r²SCAN+rVV10 gives the band of the Ge-H stretch of GeH bonded to Ge and two Si (2 modes per cell) on Si0.5Ge0.5(100)-(2×1), with one H on each dimer atom (1.2 nm² cell) (remark: one random arrangement of the alloy) an intensity-weighted centroid of the harmonic frequencies of 2063 cm-1, an anharmonic vibrational frequency in the Morse approximation of 1981 cm-1 and a harmonic frequency of the deuterated isotopologue (D replacing H) of 1468 cm-1.
optB88-vdW//r²SCAN+rVV10 gives bis(ethylcyclopentadienyl)ruthenium adsorbed on a full inhibitor layer of (dimethylamino)trimethylsilane (bound by SiMe3(NMe2) + H* → SiC3H9* + C2H7N; 2.5 per nm²), less one molecule per cell, on disordered RuO2 on Ru(0001) with an OH density of 3.8 nm⁻² (ruthenium native-oxide model) (in-plane cell area 1.57 nm²) (remark: not checked against measurements; its electronic state is in doubt; one patch of a glass that a learned potential made) a molecular adsorption energy (negative if bound) of -1.09 eV.